DFT results

ωB97M-V/SMD//B3LYP-D4 gives the second transition state in the aqueous cleavage of the Sn-O bond of Sn(OH)3-OZn(OH)(H2O)2 (a cluster model of an oxide of In, Ga, Zn or Sn, such as IGZO or ITO) by H2O2 (keeping its O-O bond) (3 further explicit waters, etchant at 1 mol/L, a path on which the metal first binds the new group; at this point: 2 H transfers) a Sn–O(leaving group) Wiberg bond index of 0.45 and a charge of the departing O atom in the intrinsic atomic orbital basis of -0.99 e.